First-principles data

We ran LAK on r2SCAN geometries on a Ga atom (with a share of the trapped electrons; neighbours O at 1.84, 1.88 and 1.88 Å; nearest metal In at 2.64 Å; 4.38 Å from the defect) at an O vacancy holding one H (charge -1; as H on metal; the missing O was bonded to 1 In, 1 Ga and 2 Zn; nearest metals Zn at 1.7 Å, Ga at 2.0 Å, Zn at 2.3 Å, In at 2.5 Å and Zn at 3.2 Å) in amorphous InGaZnO₄ with a low mass density of 4.75 g cm⁻³ (remark: such values missed their lab check; a learned potential made the glass; it may ionize in a larger cell; metals trap two of the electrons, and in HSE06 such forms are almost never as stable as charge +1) and found that its NQCC C_Q for Ga-71 is 10.0 MHz and its electric-field-gradient (EFG) asymmetry η is 0.68.